We ran HSE06 on r²SCAN geometries on a Zn atom (neighbours O at 1.99, 2.02 and 2.16 Å; H at 1.72 and 1.96 Å; nearest metal In at 2.87 Å; 1.72 Å from the defect) at an O vacancy holding two H (charge 0; as two H on metals; the missing O was bonded to 3 In and 1 Zn; nearest metals In at 1.8 Å, Zn at 2.0 Å, In at 2.2 Å, In at 2.6 Å and Ga at 3.5 Å) in amorphous InGaZnO4 (remark: such values missed their lab check; a learned potential made the glass; includes a lasting rearrangement of the glass) and found that its ⁶⁷Zn quadrupole coupling constant (C_Q) is 34.3 MHz and its quadrupolar asymmetry parameter η_Q is 0.57.